[LAK ΔSCF on r²SCAN geometries] amorphous In-Ga-Zn oxide (In:Ga:Zn = 3:1:1), metal with a share of the trapped electrons at an O vacancy holding one H (charge -1; with two electrons trapped on metals) (remark: not checked against measurements; a learned potential made the glass; most sites may ionize in a larger cell; some sites include a lasting rearrangement of the glass; most sites are probably less stable than at charge +1): 1-sigma scatter of the In 3d core-electron binding energy shift (ΔCEBE) across 33 sites where the atom concerned is indium = 0.24 eV, 1-sigma scatter of the Zn 2p core-electron binding energy shift (ΔCEBE) across 5 sites where the atom concerned is zinc = 0.17 eV